Q: What does HSE06 give for a neutral Sb-on-P antisite in Ga6PAs2Sb3 (P3m1) (48-atom cell)?
A: The computed occupied-unoccupied gap is 0.144 eV.

Q: What does rSCAN give for a neutral Nb-on-Ta antisite in Li2TaNbO6 (Pmm2) (40-atom cell)?
A: The computed largest gap near E_F is 2.341 eV and the computed occupied-unoccupied gap is 2.341 eV.

Q: What does HSE06 give for a Hg dopant on an In site (site 2 of 2) in InGaSb2 (Pmn2_1) (1/8 substitution)?
A: The computed occupied-unoccupied gap is 0.000 eV.

Q: What does LDA give for an As dopant on a S site (next to 1 Ag, 2 Cr and 1 Ti) in AgCrTiS4 (I2_12_12_1) (1/16 substitution)?
A: The net magnetic moment of the simulation cell (spin only) is 10.97 Bohr magnetons and the maximum atom-resolved spin moment is 2.997 Bohr magnetons.